Simulation summary

P-type transport in Zn3SeS2 (Cc, no. 9) was studied in HSE06 + SOC, where its highest power factor over relaxation time (with a coefficient of at least 100 microvolt per K, 300 K) equals 10 ×10¹⁰ W/(m K² s).